Calculated properties

crystal & space group & method & mixing energy relative to Al and In in the P63/mmc structure [meV per atom] \\
\hline
hexagonal ordered Al₀.₁₂₅In₀.₈₇₅ & #187 & PET-MAD-S 1.6 (machine-learned potential) & 69.51 \\